Calculations on Na<sub>3</sub>Sc<sub>2</sub>SbS<sub>6</sub> [C2/m] with r2SCAN meta-GGA yield a ⟨V<sub>Bader</sub>⟩(Na) of 9.2 Å3, a ⟨V<sub>Bader</sub>⟩(Sc) of 10.3 Å3, a ⟨V<sub>Bader</sub>⟩(Sb) of 19.1 Å3 and a ⟨V<sub>Bader</sub>⟩(S) of 30.8 Å3.

With r2SCAN meta-GGA, we obtain for Ca<sub>2</sub>Pd<sub>3</sub>AuSn<sub>4</sub> [P-4m2] a ⟨V<sub>Bader</sub>⟩(Ca) of 15.4 Å3, a ⟨V<sub>Bader</sub>⟩(Pd) of 24.5 Å3, a ⟨V<sub>Bader</sub>⟩(Au) of 26.3 Å3 and a ⟨V<sub>Bader</sub>⟩(Sn) of 24.1 Å3.